Simulation summary

ordered Cd0.2Zn0.8S0.4Se0.6 [No. 44], under biaxial strain of -2% in the (100) plane by r2SCAN → hole mass (harmonic mean over directions) 0.331 m_e, energy relative to the unstrained cell 6.956 meV/atom, mean in-plane stress, positive in tension -2.489 GPa
Mg6 S5 Se1 [No. 160] by r2SCAN → mean electron mass 0.27 electron masses
Co3 Cu1 Pt2 [No. 12] by PBEsol+DMFT → largest lasting moment of a d shell in the paramagnet 1.357 μB, largest instantaneous moment of a d shell 1.803 μB, mass enhancement of the quasiparticles 3.151
In4S2Se3Te [Pm], at 4.5 GPa by HLE17 → onset of strong absorption (10 per μm) 2.022 eV, reflectance at 589 nm 31.84 %, refractive index at 589 nm 3.506, extinction coefficient at 589 nm 0.523, refractive index at 193 nm 1.941, extinction coefficient at 193 nm 1.884
Re1 S4 Sn1 [No. 12] by r2SCAN-L → density of states within about 0.2 eV of the Fermi level 0.393 states/eV per atom, spin polarisation near the Fermi level 43.85 %, largest spin moment on one atom 1.992 μB
F2 H4 Ni1 O2 [No. 12] by r2SCAN+rVV10 → volume 8 Å³ per atom
Se2 Si1 [No. 164], under biaxial strain of +0.75% in the (0001) plane by LDA → energy relative to the unstrained cell 1.384 meV/atom, mean in-plane stress, positive in tension 1.451 GPa
Ta1 Ti1 W2 [No. 221] by optB86b-vdW (remark: doubtful: it includes the strain energy of another functional's geometry) → energy of formation 0.0 eV per atom
Co6 Cu1 Ni5 [No. 71] by PBEsol → volume 10 Å³ per atom
Au1 Ni1 Pt1 Zn1 [No. 123], ferromagnetic order by LDA (remark: doubtful: it includes the strain energy of another functional's geometry) → energy of formation -0.2 eV per atom
Fe2 Ge2 U1 [No. 139], uniaxially strained by +1% along [001] by LDA → net moment 0.1 μB per atom
PbTiO3 [R3m], on the lattice of PbHfO3 by r2SCAN → median energy of the optical transitions 6.225 eV
Al1 Hg2 Na1 S4 [No. 121] by LDA (remark: doubtful: it includes the strain energy of another functional's geometry) → energy of formation -0.8 eV per atom
AuBiS [P1], on the lattice of CuBiS by optB88-vdW → density of states within about 0.2 eV of the Fermi level 0.069 states/eV per atom
stannite-type Cu2CdSnTe4, uniaxially strained by +2% along [110] by r2SCAN → lattice constant a 6.319 Å, lattice constant c 12.22 Å, density 5.912 g/cm³, mean distance to the nearest neighbour 2.650 Å, shortest distance from Te to its first shell of neighbours 2.587 Å, longest distance from Te to its first shell of neighbours 2.856 Å [observed: unstrained Cu2CdSnTe4 (stannite, I-42m): a = 6.198, c = 12.256 Å (300 K), density 6.127 g/cm³ (300 K, X-ray)]
Li3 O4 V1 [No. 121] by SCAN+rVV10 (remark: doubtful: it includes the strain energy of another functional's geometry) → energy of formation -2.6 eV per atom